First-principles data

DFT-PBEsol gives Ni₃TeO₆ in R3, No. 146 (remark: doubtful: the gap is so narrow that the bands may be inverted) a me* of 0.46 m_e.